Simulation summary

compound & space group & functional & result \\
\hline
cubic ReScRa₂O₆ & Fm3̄m & DFT-HSE06 & calculated least direct gap 1.21 eV \\
tetragonal TlK₃Br₄ & I4/mmm & DFT-HSE06 & calculated least direct gap 3.98 eV; calculated band gap with spin-orbit coupling 3.41 eV; calculated least direct gap with spin-orbit coupling 3.41 eV \\
monoclinic C₈H₂₀N₂NiO₆ & P2₁/c & DFT-HSE06 & calculated least direct gap 5.78 eV \\
RbK(O2)2 & C2/m & DFT-HSE06 & calculated least direct gap 2.19 eV \\
triclinic C₂₄H₃₈Br₂NiO₂P₂ & P1̄ & DFT-HSE06 & calculated least direct gap 3.65 eV; calculated band gap with spin-orbit coupling 3.57 eV \\
trigonal NpLiRbBr₆ & P3̄1c & r2SCAN+U & calculated least direct gap 2.16 eV; calculated band gap with spin-orbit coupling 1.96 eV \\
orthorhombic Rb₂CsBr₃ & Immm & DFT-HSE06 & calculated least direct gap 5.51 eV; calculated band gap with spin-orbit coupling 5.34 eV; calculated least direct gap with spin-orbit coupling 5.34 eV \\
monoclinic RhTlF₄ & C2/c & DFT-HSE06 & calculated least direct gap 2.76 eV; calculated band gap with spin-orbit coupling 2.62 eV; calculated least direct gap with spin-orbit coupling 2.76 eV \\
Ba2CdS3 & Pnma & DFT-HSE06 & calculated least direct gap 3.16 eV; calculated band gap with spin-orbit coupling 3.14 eV \\
CrGeS3 & R-3 & DFT-HSE06 & calculated least direct gap 2.51 eV \\
triclinic AuLiI₆ & P1̄ & r2SCAN+rVV10 & calculated least direct gap 0.99 eV; calculated band gap with spin-orbit coupling 0.81 eV \\
tetragonal MoGaSbO₆ & P4₂nm & DFT-HSE06 & calculated least direct gap 2.00 eV \\